Calculated properties

formula & case & functional & remark & adsorption energy (negative if bound) [eV] \\
\hline
SbMe3 adsorbed on α-cristobalite SiO2(101) with 4.9 single silanols per nm² & coverage 0.61 per nm², intact & ωB97M-V//r2SCAN+rVV10 & the same calculation in r2SCAN+rVV10 missed its lab check & -0.51 \\
Ta(NMe2)5 adsorbed on Si(110), with one H on each top Si atom & coverage 0.80 per nm², intact & r2SCAN+rVV10 & not checked against measurements & -0.65 \\